DFT results

* InGaZnO₄ in a low-density amorphous state at 5.24 g/cm³, O atom (bonded to 2 Ga and 1 Zn at 1.82 to 1.97 Å), defect-free, melt-quenched sample 2: r2SCAN (remark: such values missed their lab check; a learned potential made the glass) C_Q(¹⁷O) 4.34 MHz, EFG asymmetry parameter η 0.76